TiSnPtS6 [P3m1] by optB88-vdW → formation energy -0.9 eV/atom
YNiRh [P-6m2] by MACE-MPA-0 (machine-learned potential) → formation energy -0.5 eV/atom
Ti6SeO5 [P-62m], +2% biaxial strain in (10-10), no Poisson relaxation by GFN1-xTB (tight binding) (remark: without LO-TO splitting) → highest zone-center phonon 344 cm-1
AlGa2PAs2 [I-4m2] by r²SCAN → lattice constant a 3.959 Å, lattice constant c 16.80 Å, density 4.381 g/cm³, mean distance to the nearest neighbour 2.414 Å, shortest distance from P to its first shell of neighbours 2.386 Å, longest distance from P to its first shell of neighbours 2.386 Å
CaIrZn [Imma] by GGA-PBEsol → formation energy -0.4 eV/atom
K3SeO4H [P-43m] by SG4 → elastic constant C44 15.90 GPa, Poisson's ratio (Hill average) 0.266, longitudinal speed of sound in a polycrystal 4.135 km/s, transverse speed of sound in a polycrystal 2.336 km/s, elastic Debye temperature 286.7 K
WPt2Co [Cmmm] by HSE → calculated band gap 0.0 eV
Ag4Cd2Si2Se7S [Pm] by GGA-PBEsol → bulk modulus 56 GPa
Zr2SiGeO8 [I-4m2], +2% biaxial strain in the (110) plane by QSGW → calculated smallest direct gap 8.164 eV
Rb4KH5 [R-3m], on the lattice of Cs4KH5 by GGA-PBEsol → static dielectric constant 12
monoclinic Cu2SiS3 [Cc], uniaxially strained by +3.6% along [001] by r²SCAN (remark: doubtful) → mean electronic relative permittivity 8.221, long-wavelength refractive index (mean over directions) 2.867
MgPtSi [P4/nmm] by OFR2 → density of states within about 0.2 eV of the Fermi level 0.534 states/eV per atom
MgCu2Ga2S5 [Cm] by GGA-PBEsol → hole mass (harmonic mean over directions) 0.692 m_e, shear modulus (Hill average) 29.56 GPa, Young's modulus (Hill average) 78.90 GPa, highest zone-centre vibration of the computed cell 397.2 cm⁻¹, Poisson's ratio (Hill average) 0.335, longitudinal speed of sound in a polycrystal 5.502 km/s
Ti2Mo2C3 [C2/m], +2.25% biaxial strain parallel to (001) by GGA-PBEsol → density of states within about 0.2 eV of the Fermi level 0.401 states/eV per atom, energy relative to the unstrained cell 16.88 meV/atom, mean in-plane stress, positive in tension 10.25 GPa
RbInS2 [R-3m] by r²SCAN → density 4.318 g/cm³, mean distance to the nearest neighbour 2.829 Å, lattice constant a 3.929 Å, lattice constant c 22.82 Å, mean distance from the Rb site to its 6 nearest neighbours 3.293 Å
BeZn3Se4 [Pm] by HSE → calculated band gap 2.9 eV